DFT results

When InGeO₃ [No. 162] is calculated with SevenNet-l3i5 (machine-learned potential), the mean atomic volume is 15.2 Å³/atom.

When Mn₂Ge [No. 194] (-3% uniaxial strain along [0001]) is calculated with WC, the density of states N(E) averaged over approximately EF ± 0.2 eV is 0.985 states/eV per atom, the spin polarization P close to the Fermi level is -11.33 % and the largest single-site spin moment (m_max) is 1.835 Bohr magnetons.

We ran rVV10 on C9H14F6N2O4 [P21] and found that its theoretical Eg (direct) is 4.824 eV.

We ran HSE06+D3(BJ) on α-Bi2SeO5 [Aem2] and found that its theoretical Eg (direct) is 4.099 eV.

When Cr2Pd3Pt5 [Pm] (no spin) is calculated with HSE12s, the theoretical band gap is 0.00 eV.

When TiVO₄ [No. 47] is calculated with MS0, the density of states N(E) averaged over approximately EF ± 0.4 eV is 0.107 states/eV per atom, the spin polarization P close to the Fermi level is 98.90 % and the largest single-site spin moment (m_max) is 1.075 Bohr magnetons.

When Au₂InBi₂ [No. 11] (+1.6% biaxial strain in the (100) plane) is calculated with PBEsol (remark: doubtful), the distance from gold to the furthest atom in its first coordination sphere is 3.302 Å.

When Li₂MgBr₄ [No. 65] is calculated with PET-OMat-S (machine-learned potential), the formation energy per atom is -1.65 eV/atom.

When AuSnBi [No. 166] is calculated with r2SCAN+rVV10, the formation energy per atom is 0.06 eV/atom.

We ran HSE06+D3(BJ) on C₁₅H₂₆O₃S [No. 1] (at 1 GPa) (remark: doubtful: the cell may not be fully relaxed) and found that its theoretical band gap is 5.74 eV.

We ran r²SCAN on BeCN₂ [No. 122] (+1.5% biaxial strain in the (001) plane) and found that its theoretical Eg (direct) is 4.988 eV.

We ran MACE-MPA-0 (machine-learned potential) on ScInSeTe2 [R-3m] (R-3m order with 33% unlike pairs) (remark: doubtful: it includes the strain energy of another functional's geometry) and found that its formation energy per atom is -0.82 eV/atom.

We ran r²SCAN on C15 LaOs₂ [No. 227] and found that its density of states N(E) averaged over approximately EF ± 0.2 eV is 1.178 states/eV per atom, its C11 is 177.0 GPa, its C12 is 199.1 GPa and its C44 is 6.06 GPa.

When Pb₃S₂Te [No. 186] is calculated with ωB97X, the theoretical band gap is 5.31 eV.

When LaAlO₃ [No. 221] (on the lattice of LaTiO3) is calculated with AM05, the theoretical band gap is 3.24 eV. When unstrained LaAlO3 (amorphous) is measured, the band gap is 5.6 eV.

We ran PBEsol on Ag₈Ni [No. 139] (remark: without LO-TO splitting) and found that its highest optical phonon frequency at Γ is 176 1/cm.